First-principles data

At the r2SCAN level, NbCuIn2 intermetallic [P4/mmm] shows an orbital-resolved DOS at EF for Nb 4d (eV⁻¹ per Nb atom) of 0.63, an orbital-resolved DOS at EF for Cu 3d (eV⁻¹ per Cu atom) of 0.056, an orbital-resolved DOS at EF for In 5s (eV⁻¹ per In atom) of 0.005 and an orbital-resolved DOS at EF for In 5p (eV⁻¹ per In atom) of 0.084.
At the r2SCAN level, PdCd [P4/mmm] shows a 4d orbital population per Pd atom (occupied states) of 9.6, an occupied Pd 4d band center relative to the Fermi level of -2.85 eV, a 4d orbital population per Cd atom (occupied states) of 10 and an occupied Cd 4d band center relative to the Fermi level of -9.14 eV.
According to r2SCAN, La5Pb3Se [P63/mcm] has an average Bader charge of La of 1.37 e, an average Bader charge of Pb of -1.83 e and an average Bader charge of Se of -1.36 e.
At the r2SCAN level, LaNi3PdGa [P2/m] shows a 4d orbital population per Pd atom (occupied states) of 9.3, an occupied Pd 4d band center relative to the Fermi level of -3.48 eV, a 4s orbital population per Ga atom (occupied states) of 1.2, an occupied Ga 4s band center relative to the Fermi level of -7.47 eV, a 4p orbital population per Ga atom (occupied states) of 2.5 and an occupied Ga 4p band center relative to the Fermi level of -3.48 eV.
According to r2SCAN, BaCu2Ge3O9·H2O [Cmcm] has an elastic modulus c44 of 51.7 GPa, an elastic modulus c55 of 35.9 GPa and an elastic modulus c66 of 46.3 GPa.
According to r²SCAN+rVV10, RbGaSnTe3 (rubidium gallium tin telluride) [Cmcm] has an orbital-resolved DOS at EF for Ga 4s (eV⁻¹ per Ga atom) of 0.039, an orbital-resolved DOS at EF for Ga 4p (eV⁻¹ per Ga atom) of 0.020, an orbital-resolved DOS at EF for Sn 5s (eV⁻¹ per Sn atom) of 0.063, an orbital-resolved DOS at EF for Sn 5p (eV⁻¹ per Sn atom) of 0.041, an orbital-resolved DOS at EF for Te 5s (eV⁻¹ per Te atom) of 0.001 and an orbital-resolved DOS at EF for Te 5p (eV⁻¹ per Te atom) of 0.055.
According to r2SCAN, Lu(SeO3)F [P21/m] has a calculated direct gap Eg^dir of 4.47 eV.
According to r2SCAN, Ta2Fe3Sn intermetallic [P63/mmc] has an absorptive part of the interband relative permittivity at 3 eV of 14 and an absorptive part of the interband relative permittivity at 5 eV of 9.2.
At the r²SCAN+rVV10 level, MnAs4S7 [C2/m] shows a mean atomic volume of 20.8 Å³/atom.
According to r2SCAN, AuSnIrS3 [Cmcm] has an average Bader volume per Au atom of 27.9 Å³, an average Bader volume per Sn atom of 18.5 Å³, an average Bader volume per Ir atom of 15.8 Å³ and an average Bader volume per S atom of 20.4 Å³.
According to r2SCAN, monticellite (CaMgSiO4) [Pnma] has a me*[100] of 0.47 m0, a conduction-band effective mass along b of 0.47 m0 and an electron effective mass along c of 0.48 m0.
At the r2SCAN level, ZrRh4Zn2Ga intermetallic [P4/mmm] shows a 4d orbital population per Zr atom (occupied states) of 3.0, an occupied Zr 4d band center relative to the Fermi level of -3.12 eV, a 4d orbital population per Rh atom (occupied states) of 8.5, an occupied Rh 4d band center relative to the Fermi level of -2.57 eV, a 3d orbital population per Zn atom (occupied states) of 10 and an occupied Zn 3d band center relative to the Fermi level of -7.12 eV.
At the r²SCAN+U level, CaCoF5 (calcium cobalt fluoride) [P21/c] shows a mean atomic volume of 13.9 Å³/atom.
According to r²SCAN+rVV10, Ba4RhPd intermetallic [C2/c] has an elastic modulus c46 of 0.0 GPa.
According to HSE06, KC4O3SF9 [P-1] has a calculated band-gap energy of 7.59 eV.
According to r2SCAN, Mg3Ag4Al intermetallic [R-3m] has an energy width ΔE of the hyperbolic window of 0.00 eV and an interband ε2 averaged over 800–2500 nm of 12.
According to r2SCAN, La2Ag4GaAl3 intermetallic [P-4m2] has an average Bader volume per La atom of 23.5 Å³, an average Bader volume per Ag atom of 26.6 Å³, an average Bader volume per Ga atom of 18.9 Å³ and an average Bader volume per Al atom of 13.7 Å³.
At the r²SCAN+rVV10 level, CaB2N2H10 [C2] shows an elastic modulus c11 of 49.8 GPa, an elastic modulus c12 of 10.7 GPa, an elastic modulus c13 of 13.7 GPa, an elastic modulus c22 of 34.8 GPa, an elastic modulus c23 of 12.5 GPa and an elastic modulus c33 of 39.4 GPa.
At the GW (G0W0@r²SCAN) level, MgCd4Se5 [I-4] shows a calculated band-gap energy of 2.25 eV.
According to r2SCAN, Na2TiSiS5 [Cmc21] has an enthalpy of formation of -1.25 eV atom⁻¹.
At the r2SCAN level, Sr3Cu2As4 (strontium copper arsenide) [C2/m] shows an absorptive part of the interband relative permittivity at 3 eV of 11 and an absorptive part of the interband relative permittivity at 5 eV of 6.0.
At the r2SCAN level, Y2Pd4Ga3 [Cmce] shows an absorptive part of the interband relative permittivity at 0.5 eV of 79, an absorptive part of the interband relative permittivity at 0.75 eV of 52, an absorptive part of the interband relative permittivity at 1 eV of 36, an absorptive part of the interband relative permittivity at 1.25 eV of 26, an absorptive part of the interband relative permittivity at 1.5 eV of 23 and an absorptive part of the interband relative permittivity at 2 eV of 15.
According to HSE06, Cu2PdO4 (copper palladium oxide) [P-1] has a calculated band-gap energy of 1.18 eV.
At the HSE06 level, Ca2MgP2 [Cmc21] shows a calculated direct gap Eg^dir of 2.39 eV and a bandgap calculated with spin–orbit coupling (SOC) of 2.11 eV.